{"compound": "La2CI2", "space_group": "R-3m", "method": "r2SCAN+rVV10", "density [g/cm³]": 5.73, "energy above competing phases [meV/atom]": 168, "cohesive energy [eV/atom]": 4.91}
{"compound": "TlInP2S6", "space_group": "P-31c", "method": "r2SCAN+rVV10", "density [g/cm³]": 3.95, "energy above competing phases [meV/atom]": 43, "cohesive energy [eV/atom]": 3.50}
{"compound": "Cs3FeO3", "space_group": "C2/m", "method": "r2SCAN+rVV10", "density [g/cm³]": 5.25, "cohesive energy [eV/atom]": 3.88}
{"compound": "Ca2Ni5B2", "space_group": "R-3m", "method": "r²SCAN", "density [g/cm³]": 5.84, "energy above competing phases [meV/atom]": 13, "cohesive energy [eV/atom]": 4.75, "states at Fermi level [per eV per atom]": 0.45}
{"compound": "MnPtO4", "space_group": "Fdd2", "method": "r²SCAN", "density [g/cm³]": 8.73, "cohesive energy [eV/atom]": 4.68}
{"compound": "CaNH (calcium imide)", "space_group": "Pnma", "method": "r²SCAN", "density [g/cm³]": 2.68, "energy above competing phases [meV/atom]": 32, "cohesive energy [eV/atom]": 3.96}
{"compound": "Rb5CuP2", "space_group": "R-3m", "method": "r2SCAN+rVV10", "density [g/cm³]": 3.61, "cohesive energy [eV/atom]": 2.28}
{"compound": "Ru2CuBe3", "space_group": "P-3m1", "method": "r²SCAN", "density [g/cm³]": 7.94, "cohesive energy [eV/atom]": 4.89, "states at Fermi level [per eV per atom]": 0.38}
{"compound": "CsTlTe2", "space_group": "I4/mcm", "method": "PBE", "density [g/cm³]": 5.74, "energy above competing phases [meV/atom]": 46, "cohesive energy [eV/atom]": 2.43}
{"compound": "Ba2Ca3Fe2H13", "space_group": "R3m", "method": "r²SCAN", "density [g/cm³]": 3.36, "energy above competing phases [meV/atom]": 89, "cohesive energy [eV/atom]": 3.01, "states at Fermi level [per eV per atom]": 0.05}
{"compound": "YOBr", "space_group": "P4/nmm", "method": "r2SCAN+rVV10", "density [g/cm³]": 5.08, "energy above competing phases [meV/atom]": -109, "cohesive energy [eV/atom]": 6.16}
{"compound": "Sr2MgN2", "space_group": "I4/mmm", "method": "r²SCAN", "density [g/cm³]": 3.75, "energy above competing phases [meV/atom]": 142, "cohesive energy [eV/atom]": 3.61, "states at Fermi level [per eV per atom]": 0.02}
{"compound": "AgAuF7", "space_group": "Imma", "method": "PBE", "density [g/cm³]": 4.38, "energy above competing phases [meV/atom]": 5, "cohesive energy [eV/atom]": 2.53}
{"compound": "La3(CN2)4I", "space_group": "P21/m", "method": "r2SCAN+rVV10", "density [g/cm³]": 4.58, "cohesive energy [eV/atom]": 6.23}
{"compound": "K2UO4 (potassium uranate)", "space_group": "I4/mmm", "method": "r²SCAN", "density [g/cm³]": 5.08, "energy above competing phases [meV/atom]": -64, "cohesive energy [eV/atom]": 5.50}
{"compound": "Ac4Te5S", "space_group": "P21/m", "method": "r2SCAN+rVV10", "density [g/cm³]": 7.35, "energy above competing phases [meV/atom]": 33, "cohesive energy [eV/atom]": 5.10}
{"compound": "Cs3Ca3H2Cl7", "space_group": "P4/mmm", "method": "r2SCAN+rVV10", "density [g/cm³]": 3.02, "energy above competing phases [meV/atom]": 29, "cohesive energy [eV/atom]": 3.74}
{"compound": "CoPdCl4", "space_group": "P2/m", "method": "r2SCAN+U", "density [g/cm³]": 3.74, "energy above competing phases [meV/atom]": 43}
{"compound": "AgBO2 (silver metaborate)", "space_group": "P21/c", "method": "r2SCAN+rVV10", "density [g/cm³]": 5.08, "energy above competing phases [meV/atom]": 79, "cohesive energy [eV/atom]": 5.42}
{"compound": "LaScSb", "space_group": "I4/mmm", "method": "r²SCAN", "density [g/cm³]": 5.83, "energy above competing phases [meV/atom]": -16, "cohesive energy [eV/atom]": 4.54, "states at Fermi level [per eV per atom]": 0.66}
{"compound": "Li2ZnGeSe4", "space_group": "Pc", "experimental value": "density = 4.193 g/cm³ (monoclinic, calculated from X-ray cell)", "method": "r²SCAN", "density [g/cm³]": 4.14, "energy above competing phases [meV/atom]": -19, "cohesive energy [eV/atom]": 3.24}
{"compound": "AcPdBi", "space_group": "F-43m", "method": "r²SCAN", "density [g/cm³]": 10.00, "cohesive energy [eV/atom]": 4.34, "states at Fermi level [per eV per atom]": 0.002}
{"compound": "Mg2SnO4 (magnesium orthostannate)", "space_group": "Pnma", "experimental value": "Mg2SnO4 (Fd-3m): density = 4.74 g/cm³", "method": "r²SCAN", "density [g/cm³]": 4.71, "energy above competing phases [meV/atom]": 166, "cohesive energy [eV/atom]": 4.92}
{"compound": "half-Heusler HfPtSn", "method": "r²SCAN", "density [g/cm³]": 12.84, "energy above competing phases [meV/atom]": -227, "cohesive energy [eV/atom]": 6.19}
{"compound": "BaAg4TeSe2", "space_group": "Cmcm", "method": "r2SCAN+rVV10", "density [g/cm³]": 7.09, "cohesive energy [eV/atom]": 3.51}
{"compound": "K2Ca2Ir2O9", "space_group": "C2", "method": "r²SCAN", "density [g/cm³]": 5.78, "energy above competing phases [meV/atom]": 34, "cohesive energy [eV/atom]": 4.75}
{"compound": "Pr4Be3Si3B6", "space_group": "Amm2", "method": "PBE", "density [g/cm³]": 5.00, "states at Fermi level [per eV per atom]": 0.26}
{"compound": "ScCuZnP2", "space_group": "P3m1", "method": "r²SCAN", "density [g/cm³]": 4.82, "cohesive energy [eV/atom]": 4.06, "states at Fermi level [per eV per atom]": 0.01}
{"compound": "MgB4C2N2", "space_group": "Cmce", "method": "r²SCAN", "density [g/cm³]": 2.28, "cohesive energy [eV/atom]": 6.38}
{"compound": "MgHfN2", "space_group": "R-3m", "method": "PBE", "density [g/cm³]": 8.39, "energy above competing phases [meV/atom]": 11, "cohesive energy [eV/atom]": 6.02}
{"compound": "β-Si3N4", "space_group": "P63/m", "experimental value": "density = 3200 kg/m³ (β); Si3N4 (α, P31c): cohesive energy = 3993.2 kJ/mol", "method": "r²SCAN", "density [g/cm³]": 3.20, "cohesive energy [eV/atom]": 6.02}
{"compound": "BaYCuTe3", "space_group": "Cmcm", "method": "r²SCAN", "density [g/cm³]": 5.90, "energy above competing phases [meV/atom]": -29, "cohesive energy [eV/atom]": 4.29}